Simulation summary

formula; space group; system; method; result
Ge4Si3C; Pm; biaxially strained by -3.6% in the (100) plane; r²SCAN; lowest optical phonon at the zone centre (negative if imaginary) 56.45 cm⁻¹
PdSrH4; Immm; +3% [001]/[100] shear strain; evGW0@PBEsol; calculated band gap 2.93 eV